Computed values

r²SCAN+rVV10 gives SrAuBi (P6_3mc) a minimum Au–Bi interatomic distance of 2.80 angstrom and a minimum Sr–Au interatomic distance of 3.42 angstrom.

DFT (r2SCAN) gives Ba2LaSbO6 (Fm-3m) a minimum Sb–O interatomic distance of 1.99 angstrom, a minimum La–O interatomic distance of 2.34 angstrom and a minimum Ba–O interatomic distance of 3.07 angstrom.